Calculated properties

PBE predicts that titanium tungsten oxide (TiWO5) (space group I4mm, tetragonal) (remark: without LO-TO splitting) has a maximum zone-center phonon frequency (no LO-TO splitting) of 999 cm-1.
PET-OMAD-S (machine-learned potential) predicts that Sn2CdIn (space group Fm-3m) (remark: without LO-TO splitting) has a maximum zone-center phonon frequency (no LO-TO splitting) of 95 cm-1.
PBEsol gives FeIr2Ni (space group P-6m2) a product of resistivity and electron mean free path, averaged over directions of 6.446 10⁻¹⁶ Ω m², a ρλ perpendicular to the c-axis of 6.008 10⁻¹⁶ Ω m² and a bulk resistivity × MFP, c direction of 7.546 10⁻¹⁶ Ω m².
PBE predicts that an atomically thin sheet of hafnium tin sulfide (HfSnS4) has a CBM depth below vacuum of 6.24 eV.